{"formula": "the aqueous equilibrium [TiO(H3PO4)(H2O)4]²⁺ ⇌ [TiO(H2PO4)(H2O)4]⁺ + H⁺", "case": "ligand, in any protonation state: phosphate", "xc": "r2SCAN-D4/SMD//B3LYP-D4 with 12 explicit outer waters", "remark": "the same calculation in ωB97M-V/SMD missed its lab check; the method's mean absolute error on like measurements is 2.6 log units", "pKa at 25 °C": -2.2}
{"formula": "amorphous In-Ga-Zn-O (In:Ga:Zn = 3:1:1)", "case": "In atom (bonded to 5 O at 2.02 to 2.48 Å), sample 4, generated by quenching, no defect introduced", "xc": "HSE06 on r2SCAN geometries", "remark": "such values missed their lab check, which had only other elements; a learned potential made the glass", "quadrupole coupling C_Q of ¹¹⁵In [MHz]": -274}
{"formula": "[InCl5(H2O)]²⁻ dianion in the aqueous phase", "case": "octahedral coordination, spin singlet", "xc": "ωB97M-V/SMD//B3LYP-D4 with no outer waters", "intrinsic atomic orbital charge on In [e]": 1.00, "mean intrinsic atomic orbital charge per Cl ligand [e]": -0.62, "intrinsic atomic orbital charge on the water ligand [e]": 0.10, "intrinsic atomic orbital charge on the most positive H [e]": 0.419}
{"formula": "an O vacancy holding one H in amorphous In-Zn oxide (In:Zn = 2:1)", "xc": "DFT-HSE06", "remark": "a learned potential made the glass; not checked against measurements", "standard deviation over sites of the reaction energy per H of filling the vacancy from H2 gas (charge 0 when empty and +1 when filled, Fermi level at the conduction band minimum) [eV]": 0.47, "standard deviation over sites of the reaction energy per H of filling the vacancy from H2 gas (charge +2 when empty and +1 when filled, Fermi level at the conduction band minimum) [eV]": 0.50}
{"formula": "interstitial C atom at the asymmetric 53° (12 -10 -2 3)/(-4 -6 10 13) GB in hcp Ru", "case": "position 50 in the MLIP stability order of 123 sites (most stable = 1), coverage of 0.77 solute atoms per nm²", "xc": "PBEsol + Landauer transport", "remark": "the same calculation in r2SCAN missed its lab check on pure metals' clean boundaries", "specific resistance added to the clean boundary's [fΩ m²]": 0.021, "specific resistance [fΩ m²]": 0.809, "mean electron reflection probability (incident from the (12 -10 -2 3) grain) [%]": 52.5, "mean electron reflection probability (incident from the (-4 -6 10 13) grain) [%]": 59.6, "Landauer conductance per area [×10¹⁵ S/m²]": 0.6934}
{"formula": "CCCHCHCHO* → CCCHCCHO* + H* on Cu(111)", "xc": "r2SCAN+rVV10//rev-vdW-DF2", "remark": "not checked against measurements", "reaction energy (each species adsorbed separately) [eV]": 0.16}
{"formula": "aluminum antimonide AlSb", "sg": "#216", "case": "Al-site Ti (Ti_Al)", "xc": "r2SCAN+rVV10", "Bader charge of the Ti atom (defect charge +1) [e]": 1.38, "Bader charge of the Ti atom (defect charge 0) [e]": 1.32, "Bader charge of the Ti atom (defect charge -1) [e]": 1.16}
{"formula": "pristine CoO(100) surface", "case": "reaction Co(hfac)2* + 2 H* (on O) → Co vacancy holding 2 H + Co(hfac)2(g) at a top Co atom (originally bonded to 5 O), 1.42 nm^2 surface supercell", "xc": "RPBE//r2SCAN+rVV10", "remark": "not checked against measurements; a structure isn't fully relaxed; another spin state is close in energy; crowded by its periodic images", "desorption energy of the etch product [eV]": -0.92}